Simulation summary

Compound, Symmetry, Case, Method, Remark, Conduction band minimum below the vacuum level [eV]
GST124 (GeSb2Te4), "R3m, No. 160", "atomically thin sheet, thickness 1 layer", rev-vdW-DF2, doubtful, 4.38